According to revTPSS, neutral antisite Cu on the S sublattice (Cu_S) in lautite (CuAsS) (space group Pnma, No. 62) (supercell of 24 atoms) has a N(E) within ~0.4 eV of E_F of 0.169 states/eV per atom.
At the vdW-DF-cx level, P substituting for Sn in SnGe3 (space group P3m1) (25% P) shows a N(E) within ~0.4 eV of E_F of 0.220 states/eV per atom.
According to PBEsol, a Nb atom occupying a W lattice site (Nb_W) in tetragonal WReO6 (space group P4/mmm, No. 123) (1 of 4 replaced) (remark: doubtful) has a N(E) within ~0.4 eV of E_F of 0.154 states/eV per atom.
At the PBE level, In (space group I-43m) (remark: doubtful) shows a N(E) within ~0.4 eV of E_F of 0.462 states/eV per atom.
According to rVV10, trigonal Ge3Si2C (space group P3m1, No. 156) has a N(E) within ~0.4 eV of E_F of 0.131 states/eV per atom.
At the PBE level, the (11-20) surface of hexagonal titanium arsenide (TiAs) (space group P63/mmc, No. 194) (7.2 Å slab) shows a N(E) within ~0.4 eV of E_F of 0.782 states/eV per atom.
According to PBE, a neutral O interstitial (O_i) in tetragonal YPtGa3 (space group I-4m2, No. 119) (supercell of 25 atoms) has a N(E) within ~0.4 eV of E_F of 0.358 states/eV per atom.
At the RPBE level, trigonal TaMoN2 (space group P3m1, No. 156) shows a N(E) within ~0.4 eV of E_F of 0.333 states/eV per atom.